Formula	Case	Functional	Remark	Shortest adsorbate–surface Cl–Al distance [Å]	Maximum Cl–Al bond distance to the substrate [Å]	z coordinate relative to the highest non-hydrogen atom of the slab without adsorbate [Å]
Al(111) (clean surface)	Cl atom (bonded to 2 Al of the surface) of the adsorbed product of the step MoCl4* → MoCl3* + Cl* (earlier: MoCl5 dissociates at its bond to Cl), coverage 0.91 × 10¹⁴ cm⁻²	r2SCAN+rVV10	the product may have lower forms	2.34	2.37	2.1